{"formula": "hydroxylated α-Al2O3(0001) with a bridging OH density of 15.3 nm⁻²", "case": "band of the Al-O stretch of OH bonded to two Al (mixed with the motion of the slab's own bonds; 2 modes per cell) at the reacting site after the step O-H* + O-HfCl3* → (O)2HfCl2* + HCl (earlier: HfCl4 binds at O-H and loses Cl as HCl), 1.4 nm² cell", "xc": "r2SCAN+rVV10", "remark": "such values missed their lab check in r2SCAN+rVV10; the product may have lower forms; less sure, as it couples to atoms that were held", "harmonic wavenumber of the band's lowest mode [cm-1]": 668, "harmonic wavenumber of the band's highest mode [cm-1]": 678, "harmonic wavenumber (as seen by a field normal to the surface) [cm-1]": 678, "harmonic wavenumber (as seen by a field parallel to the surface) [cm-1]": 669}
{"formula": "(2×1)-reconstructed Si(100) surface with each dimer capped by one OH and one H and all OH on the same side of the row", "case": "band of the bend of SiH bonded to three Si (4 modes per cell) at the reacting site before the step O-H* + MoO2Cl2 → O-MoO2Cl* + HCl, 1.2 nm² cell", "xc": "r2SCAN+rVV10", "harmonic wavenumber of the band's lowest mode [cm-1]": 599, "harmonic wavenumber of the band's highest mode [cm-1]": 625}
{"formula": "amorphous SiO2 surface model (OH coverage = 4.1 nm⁻²)", "case": "band of the bend of OH bonded to Si (the 4th highest in wavenumber of 4 such; 4 modes per cell) at the reacting site before the step O-H* + HfCl4 → O-HfCl3* + HCl, 1.5 nm² cell", "xc": "r2SCAN+rVV10", "remark": "such values missed their lab check in r2SCAN+rVV10; one small patch, and a learned potential made the glass", "harmonic wavenumber of the band's lowest mode [cm-1]": 846, "harmonic wavenumber of the band's highest mode [cm-1]": 920}
{"formula": "hydroxylated monoclinic ZrO2(-111), with 4.5 bridging OH per nm²", "case": "band of the bend of OH bonded to two Zr (the lower in wavenumber of 2 such; 3 modes per cell), 1.3 nm² cell", "xc": "r2SCAN+rVV10", "remark": "such values missed their lab check in r2SCAN+rVV10", "harmonic wavenumber of the band's lowest mode [cm-1]": 709, "harmonic wavenumber of the band's highest mode [cm-1]": 713}